First-principles data

## reaction Mo((CH3)3CN)2(N(CH3)2)2(g) + 8 CH3OH(g) → Mo(s) + 2 HN(CH3)2(g) + 8 HCHO(g) + N2(g) + 8 CH4(g)
RPBE//rev-vdW-DF2 results
remark: this method missed its lab check, putting depositions too far uphill
electronic reaction energy: 1.66 eV
reaction free energy with each gas at 1 bar (200 °C): -6.29 eV
reaction free energy with each gas at 1 bar (300 °C): -7.68 eV
reaction free energy with each gas at 1 bar (400 °C): -9.05 eV